When D019 Fe3Ga in P63/mmc is calculated with HSEsol, the calculated band gap is 0.0 eV.
We ran PBEsol on a (11-20)-oriented rhombohedral Ti3InS6 surface in R-3 (5.8 Å film) and found that its work function is 4.7 eV.
When tetragonal MgLaRhSi2 in I-4m2 is calculated with PBEsol, the bulk modulus B is 112 GPa.
When orthorhombic W3MoN4 in Pmn21 is calculated with PBEsol, the Debye temperature derived from elastic moduli is 537.7 K.
When the (001) surface of BiNbO4 in I41/a (8.4 Å film) is calculated with vdW-DF3-opt2 (remark: doubtful: it includes the strain energy of another functional's geometry), the surface formation energy is 0.7 J/m^2.
When trigonal YGa3Al2 in P-3m1 is calculated with HISS, the density of electronic states g(E) within roughly 0.4 eV on either side of the Fermi level is 0.184 states/eV per atom.
When the neutral Te vacancy (site 2 of 5) in rhombohedral Mg4CdTe5 in R3m (30-atom cell) is calculated with HSE06, the calculated max. energy gap near EF is 1.915 eV and the calculated ε(lowest unoccupied) − ε(highest occupied) is 1.915 eV.
When the (11-20) surface of BaCoF6 in R-3m (10.9 Å film) is calculated with PBEsol, the density of electronic states g(E) within roughly 0.2 eV on either side of the Fermi level is 0.863 states/eV per atom, the spin polarisation of the electronic states near the Fermi level is -99.96 % and the largest on-site spin moment is 0.805 Bohr magnetons.
We ran rVV10+SOC on tetragonal NbAu2 in I4/mmm (remark: doubtful) and found that its density of electronic states g(E) within roughly 0.2 eV on either side of the Fermi level is 0.656 states/eV per atom and its average vF is 6.300 10⁵ m/s.
When AuSO4 in I-4 is calculated with r2SCAN, the a is 6.007 Å, the unit-cell edge length c is 4.415 Å, the density is 6.108 g cm⁻³, the average distance from each atom to its closest neighbor is 1.597 Å and the mean separation ⟨d⟩ between sulfur and its 4 closest neighbors is 1.483 Å.
Experimentally, undoped Ta2O5 (phase not stated) has a band gap of 4.1 eV (approximate value). When a Ce-on-Ta substitution in orthorhombic tantalum pentoxide in Pmmn (25% Ce) is calculated with PBEsol (remark: doubtful: the moment doesn't fit the electron count, so bands are partly filled on this k-mesh), the calculated max. energy gap near EF is 1.697 eV and the calculated ε(lowest unoccupied) − ε(highest occupied) is 0.000 eV.
When a (100)-oriented orthorhombic V2Ni3 surface in Cmcm (19.0 Å film) is calculated with PBEsol, the work function is 4.9 eV.
When RhAsP in P21 is calculated with PET-OMat-S+D3(BJ) (machine-learned potential), the ΔEf is -0.6 eV atom⁻¹.
When a (100)-oriented tetragonal La4InTe3 surface in I4/mmm (16.0 Å film) is calculated with rMS-RPBEl, the work function is 2.9 eV.
When a Cd-on-Pd substitution (next to 2 Fe, 2 Mn, 6 Ni and 2 Pd) in orthorhombic MnFePd2Ni4 in Pmm2 (1 in 8) is calculated with PBEsol, the a is 3.639 Å, the unit-cell edge length b is 3.634 Å, the unit-cell edge length c is 7.282 Å, the avg. dopant–NN distance (12 neighbors) is 2.646 Å and the volume change per atom is 0.937 %.
When a K-on-Sr substitution in monoclinic LiSrBO3 in P21/c (1 in 4) is calculated with AM05, the total spin moment per cell is 0.971 Bohr magnetons and the largest on-site spin moment is 0.131 Bohr magnetons.